Calculated properties

## Pr2(HPO3)3·H2O [P2_1/c], self-localized hole
r²SCAN results
EST: 0.99 eV
trap level above the valence band edge: 3.22 eV
energy cost of the lattice distortion: 2.23 eV
hopping barrier: 0.91 eV

## BaLa2ZnS5 [I4/mcm], La on Zn's site, in the growth that favours it most
r2SCAN with HSE06 band edges results
defect formation energy at mid-gap: 2.30 eV

## Ti3Co5B2 [P4/mbm], (110) surface, ending in TiCo2 over B
r²SCAN results
workfunction: 4.2 eV

## Na3Ca3AlP4 [P6_3mc], (21-30) surface, terminated by Na (out of NaCa) over Ca, Na (out of NaAlP), P, P, Ca, Na, P, AlP (out of NaAlP), Ca (out of NaCa) and NaCa
r²SCAN results
out-of-plane displacement of outer sodium atoms (positive away from the slab centre): -0.11 angstrom

## thiospinel CuIr2S4 [Fd-3m], neutral S vacancy, in the sulfur-rich limit
r²SCAN results
defect formation energy without geometry optimisation: 3.09 eV
total magnetic moment change ΔM: 0.0 μ_B

## monoclinic calcium pyroniobate, neutral O vacancy, lattice site 2a (0.37 0.73 0.11), μ_O at the O-rich limit
r²SCAN results
formation enthalpy: 5.8 eV

## thorium nitride bromide [P4/nmm], Th vacancy
r2SCAN+rVV10 with HSE06 band edges results
number of unpaired electrons in the +2 charge state: 0.00
number of unpaired electrons in the +1 charge state: 1
number of unpaired electrons in the -4 charge state: 0.00

## germanium, substitutional Sn atom next to a substitutional Si atom
HSE results
net spin moment at charge 0: 0 μ_B

## YF3, B migration by the interstitial mechanism, orthorhombic, charge +3
CCSD(T) embedded in RPA+ results
remark: this method missed its lab check
energy barrier to migration along [0 1 0]: 1.31 eV

## MgAgAu4 [C2/m], (1 1 0) surface, terminated by a half layer of Ag over Au
r²SCAN results
directionally averaged tensile surface stress: 1.1 N/m

## Ba8As5Se [I-4], (1 0 1) surface, terminated by As over Ba and Se
r2SCAN+rVV10 results
workfunction: 3.8 eV

## InGa2As3 [Cc], interstitial As, in the growth that favours it most
r2SCAN+rVV10 with HSE06 band edges results
defect formation energy at mid-gap: 3.08 eV

## Y3CuGeSe7 [P63], Mg on Cu's site
r2SCAN with HSE06 band edges results
ε(+/0) − Ev: 2.04 eV
Ec − ε(+/0): 0.02 eV

## Fe2O(SO4)2 [C2/m], (1 0 -1) surface, terminated by O over FeO2
r2SCAN+U results
surface energy γ: 0.5 J m⁻²

## In2CrTe4 [P-3m1]
r2SCAN+rVV10 results
monolayer total magnetic moment: 4 μB per formula unit
out-of-plane distance between a layer's outermost nuclei: 11.04 angstrom
relaxation strain of the exfoliated layer: 0.0 %
interlayer distance in the bulk crystal: 14.39 angstrom
nearest atom-pair distance across the interlayer gap: 4.16 angstrom

## La4Si2O7S3 [I4_1/amd], O vacancy, site multiplicity 16, Wyckoff letter h, frac. coords 0 0.03 0.17
DD-RSH-CAM results
remark: further charges may be stable
ε(2+/0) − Ev: 2.48 eV
Ec − ε(2+/0): 1.95 eV